Calculated properties

Ir(cod)Cp adsorbed on Ir(111) precovered with 5.6 NH per nm² (1.61 nm² cell, cod: 1,5-cyclooctadiene) was studied in RPBE//rev-vdW-DF2 (remark: the same calculation in rev-vdW-DF2 missed its lab check on clean surfaces; the layer has a lower arrangement that the search missed; the search may have missed a lower arrangement of the layer), where its formation energy (against Ir(cod)Cp(g)) equals 0.26 eV.

SiH2I adsorbed on the I-precovered Si-terminated C54-TiSi2(111) surface (5.9 I/nm²) (simulation cell of 1.36 nm² in the surface plane) was studied in rev-vdW-DF2 (remark: this method missed its lab check on clean surfaces; the layer has a lower arrangement that the search missed), where its formation energy E_f with respect to gaseous SiH4, HI and H2 equals -0.84 eV and its ΔΔE_ads vs. clean surface (positive = weaker binding) equals 0.65 eV.

Within rev-vdW-DF2, CH2CH2I adsorbed on Mo(110) with a precoverage of 10.7 CO nm⁻² (simulation cell of 1.12 nm² in the surface plane) (remark: this method missed its lab check on clean surfaces) is found to have a formation energy E_f with respect to gaseous CH4, HI and H2 of 2.12 eV.

a chemisorbed H atom on cyclopentadienyl-modified Rh(211) (1.7 ligands/nm²) (simulation cell of 1.78 nm² in the surface plane) was studied in rev-vdW-DF2 (remark: this method missed its lab check on clean surfaces; the search may have missed a lower arrangement of the layer), where its ΔE_f (vs. H2(g)) equals -0.60 eV.

tungsten on the hafnium site near the interface of a-HfO2 on a-SiO2 (0.3 Å into the amorphous HfO2 from interface 2, at a site bonded to 7 O, Fermi level at the VBM of amorphous HfO2, against bcc W and hcp Hf) was studied in r2SCAN (remark: one site in one model; includes a wider rearrangement of the stack; not converged with the cell's size; not checked against measurements), where its formation energy of the -2 charge state equals 12.88 eV, its formation energy of the -3 charge state equals 16.47 eV and its formation energy of the -4 charge state equals 21.16 eV.

CHCC adsorbed on Hf/N-terminated HfN(100) was studied in rev-vdW-DF2 (remark: this method missed its lab check), where its E_form using CH4 gas and H2 gas as references equals 4.61 eV.

Within HSE06, a C vacancy near the interface of SiO2 on 4H-SiC(1-100) (3.8 Å into the 4H-SiC from interface 2, at a site bonded to 4 Si, Fermi level at the VBM of 4H-SiC, against graphite) (remark: one site in one model; not checked against measurements) is found to have a formation energy of the +2 charge state of 1.69 eV, a formation energy of the +1 charge state of 3.09 eV, a formation energy of the 0 charge state of 4.62 eV, a formation energy of the -1 charge state of 7.32 eV and a formation energy of the -2 charge state of 10.03 eV.

Within optB88-vdW//rev-vdW-DF2, Ru(CH3NC(CH3)NCH2)(Me-amd)(CO)2 adsorbed on Ru(0001) precovered with 12.6 Si per nm² (1.59 nm² cell, Me-amd: N,N'-dimethylacetamidinate) (remark: the same calculation in rev-vdW-DF2 missed its lab check on clean surfaces; the surface itself rearranges; the layer rearranges into a higher form than its reference, and a lower one may exist; an adsorbed state may be short-lived; the layer has a lower arrangement that the search missed; the search may have missed a lower arrangement of the layer) is found to have a formation energy relative to Ru(s), CH4(g), NH3(g), H2O(g) and H2(g) of 9.98 eV.